Simulation summary

## Ni1 Zr2 (I4/mcm)
LDA results
density of states within about 0.4 eV of the Fermi level: 1.033 states/eV per atom

## Al1 C1 Ti1 W1 (R3m)
PBE results
density of states within about 0.4 eV of the Fermi level: 0.596 states/eV per atom

## Ir1 Pt3 Si4 (Pm)
PBE results
density of states within about 0.4 eV of the Fermi level: 0.234 states/eV per atom

## Ir1 Mo2 O8 Ru1 (P2/m)
PBEsol results
density of states within about 0.4 eV of the Fermi level: 0.539 states/eV per atom

## ordered Hf$_{0.75}$Ti$_{0.25}$N (P-1), +1.5% biaxial strain in the (010) plane ({110} of the parent cubic lattice)
r2SCAN results
density of states within about 0.4 eV of the Fermi level: 0.373 states/eV per atom

## Mo1 S10 Ta4 (Cm)
PBE+D3(BJ) results
density of states within about 0.4 eV of the Fermi level: 0.474 states/eV per atom

## CoNiSi2As2 (R3m)
RPBE results
density of states within about 0.4 eV of the Fermi level: 0.456 states/eV per atom

## GeSc2Se2Te2 (R3m), Br substituting for Se (3-fold site), 1 in 8
r2SCAN results
density of states within about 0.4 eV of the Fermi level: 0.273 states/eV per atom